Computed values

r²SCAN + SOC predicts that Rb2TiB2O6 (R-3m, rhombohedral) has a magnitude of the valence-band spin splitting of 0.00 meV, a VB spin-splitting coefficient α of 0.00 eV Å, a conduction-electron spin splitting of 0.00 meV and a CB spin-splitting coefficient α of 0.00 eV Å. r²SCAN + SOC predicts that NaSrB5O9 (P21/c) has a magnitude of the valence-band spin splitting of 0.00 meV, a VB spin-splitting coefficient α of 0.00 eV Å, a conduction-electron spin splitting of 0.00 meV and a CB spin-splitting coefficient α of 0.00 eV Å. r²SCAN + SOC gives La2O4 (C2/m, monoclinic) a magnitude of the valence-band spin splitting of 0.00 meV, a VB spin-splitting coefficient α of 0.00 eV Å, a conduction-electron spin splitting of 0.00 meV and a CB spin-splitting coefficient α of 0.00 eV Å. r²SCAN + SOC gives monoclinic potassium hexachlorostannate a magnitude of the valence-band spin splitting of 0.00 meV, a VB spin-splitting coefficient α of 0.00 eV Å, a conduction-electron spin splitting of 0.00 meV and a CB spin-splitting coefficient α of 0.00 eV Å. r²SCAN + SOC predicts that BiPS4 (bismuth thiophosphate) (P2_1/c, monoclinic) has a magnitude of the valence-band spin splitting of 0.00 meV, a VB spin-splitting coefficient α of 0.00 eV Å, a conduction-electron spin splitting of 0.00 meV and a CB spin-splitting coefficient α of 0.00 eV Å. r²SCAN + SOC gives KAgMgS2 (P2/c) a magnitude of the valence-band spin splitting of 0.00 meV, a VB spin-splitting coefficient α of 0.00 eV Å, a conduction-electron spin splitting of 0.00 meV and a CB spin-splitting coefficient α of 0.00 eV Å. r²SCAN + SOC predicts that C20H12Cl4N2O2 (P-1) has a magnitude of the valence-band spin splitting of 0.00 meV, a VB spin-splitting coefficient α of 0.00 eV Å, a conduction-electron spin splitting of 0.00 meV and a CB spin-splitting coefficient α of 0.00 eV Å. r²SCAN + SOC predicts that C8H10N2O4 (P-1, triclinic) has a magnitude of the valence-band spin splitting of 0.00 meV, a VB spin-splitting coefficient α of 0.00 eV Å, a conduction-electron spin splitting of 0.00 meV and a CB spin-splitting coefficient α of 0.00 eV Å.